Simulation summary

PBE predicts that ordered In<sub>0.5</sub>Al<sub>0.5</sub>N [P3m1] has a mean atomic volume of 13 A^3/atom. PBE+D3(BJ) gives S<sub>2</sub>Se<sub>4</sub>Sn<sub>3</sub> [R3] a mean atomic volume of 25 A^3/atom. PBEsol predicts that GaGeS<sub>4</sub>Sb [I-4m2] has a mean atomic volume of 21 A^3/atom. MACE-MPA-0 (machine-learned potential) predicts that ordered Cd<sub>0.5</sub>Zn<sub>0.5</sub>S [P3m1] has a mean atomic volume of 23 A^3/atom.